Simulation summary

According to PBE, α-sodium metaaluminate (+1.2% biaxial strain parallel to (0001)) (remark: without LO-TO splitting) has a highest zone-center phonon of 636 cm-1.
At the PBE level, NbTiN2 in Fd-3m shows a density of states within about 0.4 eV of the Fermi level of 0.442 states/eV per atom, a shear modulus (Hill average) of 155.2 GPa, a Young's modulus (Hill average) of 395.6 GPa, a highest zone-centre vibration of the computed cell of 557.5 cm⁻¹, an energy relative to the P4/mmm order of -14.40 meV/atom and a Poisson's ratio (Hill average) of 0.275.
At the PBE level, SnGe2N4 in R3m (remark: doubtful) shows a hole mass (harmonic mean over directions) of 1.170 m_e.
At the MACE-MPA-0 (machine-learned potential) level, ordered W0.5Mo0.5O3 in Imma (+1.5% uniaxial strain parallel to [010]) shows an energy relative to the unstrained cell of 4.183 meV/atom and a uniaxial stress, positive in tension of 6.106 GPa.
At the LDA level, Ni2PdIrSi2Ge2 in Pm (+1.5% biaxial strain parallel to (001)) shows a density of states within about 0.2 eV of the Fermi level of 0.307 states/eV per atom.
According to MACE-MPA-0 (machine-learned potential), delta2-molybdenum mononitride has an elastic constant C44 of 47.66 GPa, a Poisson's ratio (Hill average) of 0.420, a longitudinal speed of sound in a polycrystal of 7.034 km/s, a transverse speed of sound in a polycrystal of 2.605 km/s and an elastic Debye temperature of 404.8 K.
At the LDA level, SnMo3S8 in P-6m2 shows a density of states within about 0.4 eV of the Fermi level of 0.099 states/eV per atom.
According to r²SCAN, Fe2S3 in R-3c (-1.5% uniaxial strain along [0001]) (remark: doubtful) has a density of states within about 0.2 eV of the Fermi level of 0.211 states/eV per atom.
According to LDA, Ag2AuCo in Pmm2 (antiferromagnetic order between adjacent (100) planes) (remark: doubtful: it includes the strain energy of another functional's geometry) has an energy relative to the ferromagnetic start of 92.63 meV per Co atom.
According to LDA, Si2GeO6 in C222 (-2% biaxial strain parallel to (001)) has an electron effective mass of 0.54 m_e.
At the MACE-MPA-0 (machine-learned potential) level, Ni3RuSi8 in Cmmm shows a volume of 14 Å³/atom.
Experimentally, InAs (F-43m) has a Poisson's ratio of 0.3, a longitudinal speed of sound of 4.35 km/s and a transverse speed of sound of 2.35 km/s. Experimentally, InAs (sphalerite, F-43m) has a Debye temperature of 249 K. Experimentally, InAs (zinc blende, F-43m) has a microindentation hardness of 330 kgf/mm², or 3.24 GPa (20 g load, PMT-3 microhardness tester). At the GFN1-xTB (tight binding) level, wurtzite indium(III) arsenide shows an elastic constant C44 of 11.39 GPa, a Poisson's ratio (Hill average) of 0.376, a Vickers hardness (empirical estimate) of 2.170 GPa, a longitudinal speed of sound in a polycrystal of 3.587 km/s, a transverse speed of sound in a polycrystal of 1.601 km/s and an elastic Debye temperature of 176.9 K.